## substrate-free Hf$_{0.5}$Zr$_{0.5}$O$_2$ film 8 cation layers thick, cut parallel to the (010) plane of the antipolar Pbca crystal, hkl relative to a 10.0 Å × 5.2 Å × 5.1 Å cell, alternating Hf and Zr cation planes, unpassivated
r²SCAN+rVV10 results
remark: the same calculation in HSE06 missed its lab check; the k-mesh can miss a band edge
ionisation energy (from the bulk band edge, face with the higher vacuum level): 9.15 eV
ionisation energy (from the bulk band edge, face with the lower vacuum level): 8.18 eV

## vacuum-separated ZrO$_2$ (111) slab containing 5 cation planes and constructed from the non-centrosymmetric orthorhombic structure (space group Pca2_1), polar along c, each face carrying 4 H$_2$O per 46 Å² cell, with 1 H⁺ fewer on the positive face and 1 more on the negative face
r²SCAN+rVV10 results
remark: the same calculation in HSE06 missed its lab check; some molecules are loosely bound and turn easily; sensitive to the arrangement of H; the k-mesh can miss a band edge
ionisation energy (from the bulk band edge, polarization's positive face): 6.25 eV
ionisation energy (from the bulk band edge, polarization's negative face): 5.42 eV

## a free-standing (100) film of 8 cation layers cut from cubic (Fm-3m) HfO2, bare, held to its symmetry
HSE06 on r²SCAN+rVV10 geometries results
remark: not checked against measurements; keeps its phase only while its symmetry is held; the k-mesh can miss a band edge
ionisation energy (mean of both faces): 7.60 eV
electron affinity (mean of both faces): 4.01 eV
theoretical band gap (counting any surface states): 3.59 eV

## free-standing θ-Al$_2$O$_3$(001) slab (C2/m) with 6 cation layers, indexed on a 11.8 × 2.9 × 5.6 Å cell, 2×1 cell, with 1 × (O added as a peroxide) on each face per 34 Å² cell
one-shot HSE06 on r²SCAN+rVV10 orbitals and geometries results
remark: not checked against measurements; the k-mesh can miss a band edge
ionisation energy (mean of both faces): 7.75 eV
electron affinity (mean of both faces): 2.60 eV
theoretical band gap (counting any surface states): 5.15 eV